When a (100) film of BaMgAsF (around 11 Å in thickness, indices relative to the ordered structure's axes) is calculated with r2SCAN, the E_vac − E_VBM is 3.90 eV.